| Compound | Symmetry | System | Theory | Remark | Result |
|---|---|---|---|---|---|
| monoclinic indium gallium zinc oxide | P2/m | Hf-O pair (Hf_In–O_i), Ga and Zn ordered in rows, charge 0, spin 1/2, on the In site with 6 O at a mean 2.19 Å, about Cs symmetry, nucleus: In with 6 O at 2.13 to 2.28 Å, 3.04 Å from the atom with the most spin, mean of 2 alike | DD-PBE0 on HSE06 geometries | this charge is never the stable one; the isotropic part lacks core polarization | indium-115 isotropic HFC constant -11.3 MHz; anisotropic ¹¹⁵In hyperfine interaction constant b (A∥ = a + 2b) -0.22 MHz |
| low quartz (silicon(IV) oxide) | - | C-Ge pair (C_Si–Ge_Si), charge 0, C1 symmetry, local vibrational mode: the 3rd highest of 5, in a phonon gap | DFT (r2SCAN) | - | fraction of the mode's kinetic energy localized on the defect's C atom 0.54; fraction of the mode's kinetic energy on one O atom 1.40 Å from the defect C atom 0.09; fraction of the mode's kinetic energy on one O atom 1.38 Å from the defect C atom 0.03; angle between the c axis and the displacement of the defect C atom 35 degrees |